According to LDA, ScTaP2Cl2 (P-6m2, #187) has a formation energy of -0.61 eV/atom.
According to vdW-DF-cx, NiCuZn2 (Pmmm, #47) has a volume of 12.0 Å³/atom.
At the PBEsol level, In2GaP2As (P3m1) shows a shear modulus (Hill average) of 33.35 GPa, a Young's modulus (Hill average) of 85.60 GPa, an elastic constant C11 of 114.0 GPa, an elastic constant C12 of 42.29 GPa, an elastic constant C13 of 37.08 GPa and an elastic constant C33 of 132.0 GPa.
At the rev-vdW-DF2 level, TaW2SnS8 (Pmm2, #25) shows a density of states within about 0.4 eV of the Fermi level of 0.349 states/eV per atom.
According to revPBE+D3(BJ), calcium hydride bromide (CaHBr) (P4/nmm, #129) (biaxial ε_∥ = +2%, (001) plane) has a lowest optical phonon at the zone centre (negative if imaginary) of 106.6 cm⁻¹.
At the PET-OMAD-S (machine-learned potential) level, ordered GeS0.5Te0.5 (R-3m, #166) shows an elastic constant C44 of 59.70 GPa, a Poisson's ratio (Hill average) of 0.225, a longitudinal speed of sound in a polycrystal of 4.538 km/s, a transverse speed of sound in a polycrystal of 2.704 km/s and an elastic Debye temperature of 316.6 K.
At the EAM (force field) level, B2 MgAg (Pm-3m, #221) (uniaxial [110] strain of +1.5%) shows a lowest optical phonon at the zone centre (negative if imaginary) of 226.4 cm⁻¹.
According to PET-OMAD-S (machine-learned potential), Zn4ZrSb2As2 (P4/mmm, #123) (biaxial ε_∥ = -3%, (001) plane) has an energy relative to the unstrained cell of 12.31 meV/atom and a mean in-plane stress, positive in tension of -3.043 GPa.
At the PBE level, Pb3HfTi2O9 (P4/mmm, #123) shows a formation energy of -2.33 eV/atom.
According to revPBE, HfTa2 (Fd-3m, #227) (lattice fixed to that of HfV2) has a lowest optical phonon at the zone centre (negative if imaginary) of 78.67 cm⁻¹.
At the PET-OMat-S (machine-learned potential) level, Mn3Co3Ga2N2 (Pmmm, #47) (biaxial ε_∥ = -1%, (100) plane) shows a volume of 10.5 Å³/atom.
According to PBEsol, TiCd2 (P63/mmc, #194) has a density of states within about 0.4 eV of the Fermi level of 0.742 states/eV per atom, a spin polarisation near the Fermi level of -9.50 % and a largest spin moment on one atom of 1.017 μB.
According to PBEsol, Ga2NP (P3m1, #156) (biaxial ε_∥ = -0.5%, (0001) plane) has a computed band gap of 0.00 eV.
According to r2SCAN, Cu2MgSiSe4 (P-3m1, #164) has a density of states within about 0.2 eV of the Fermi level of 0.446 states/eV per atom.
At the r2SCAN level, Zr3NbC4 (R-3m) (-1% biaxial strain in the (0001) plane) shows a lattice constant a of 3.253 Å, a lattice constant c of 32.44 Å, a density of 6.947 g/cm³, a mean distance to the nearest neighbour of 2.300 Å, a shortest distance from C to its first shell of neighbours of 2.263 Å and a longest distance from C to its first shell of neighbours of 2.344 Å.
According to HSEsol, YScTa2O8 (P2, #3) (ε_biax = +1.6% in the (001) plane, all other strains zero) has a computed band gap of 5.66 eV.
At the PBEsol level, tetragonal LiYO2 shows a bulk modulus of 106 GPa.
According to r2SCAN+rVV10, PbZrO3 (Amm2) (remark: doubtful: it includes the strain energy of another functional's geometry) has a formation energy of -2.82 eV/atom.
According to PBE, Pb3Zr2SnO9 (Amm2) has a density of 8.001 g/cm³, a mean distance to the nearest neighbour of 2.124 Å, a lattice constant a of 4.175 Å, a lattice constant b of 5.884 Å, a lattice constant c of 18.02 Å and a mean distance from the Sn site to its 6 nearest neighbours of 2.097 Å.
At the PBEsol level, SnSiO4 (I-4) shows a static dielectric constant of 5.0.
At the LDA level, MoFeGa2Ge2 (P-4m2, #115) shows a net magnetic moment of 0.33 μB/atom.
According to r2SCAN, CoNiGe2 (P21, #4) (lattice fixed to that of CoPdGe2) has a density of states within about 0.2 eV of the Fermi level of 0.512 states/eV per atom.
According to r2SCAN, In3P2As (Pmm2, #25) (biaxial ε_∥ = -2%, (001) plane) has a lattice constant a of 4.140 Å, a lattice constant b of 12.43 Å, a lattice constant c of 6.092 Å, a density of 5.101 g/cm³, a mean distance to the nearest neighbour of 2.557 Å and a shortest distance from As to its first shell of neighbours of 2.608 Å.
At the LAK level, ordered Ru3Ge0.5Sn0.5 (R-3m, #166) (remark: doubtful: it includes the strain energy of another functional's geometry) shows a formation energy of 0.12 eV/atom.